Simulation summary

With r2SCAN with HSE06 band edges, we obtain for antisite Sn on the Zn sublattice in SnZn2SiAs4 (I-4) (site 2a at 0 0 0) a (+/2+) charge transition level above the VBM of 1.13 eV, a (+/2+) charge transition level below the CBM of 0.24 eV, a (0/+) charge transition level above the VBM of 1.24 eV and a donor ionization energy (0/+) of 0.12 eV.